First-principles data

Compound & Space group & System & Functional & Mean Bader charge on 2 Al atoms at 3.6 Å from the defect centre [e] & q$_{Bader}$(O) for one atom 4.9 Å from the defect center [e] \\
\hline
alpha-Al$_{2}$O$_{3}$ & R-3c, rhombohedral & Ca-Ga pair (Ca$_{\mathrm{Al}}$–Ga$_{\mathrm{Al}}$), charge state -1 & r2SCAN meta-GGA & 2.52 & -1.68 \\